4H-silicon carbide (P63mc), S_C–B_C center, 4H polytype, charge 0, spin 1/2, on the hexagonal site of C and the quasi-cubic site of C, about C1 symmetry, nucleus: B with 4 Si at 1.87 to 1.92 Å, part of the defect, 4.82 Å from the atom with the most spin by HSE06 (remark: probably depends on the cell's size) => ¹¹B quadrupolar coupling constant CQ -0.19 MHz, Voronoi spin population of the atom 0.000 electrons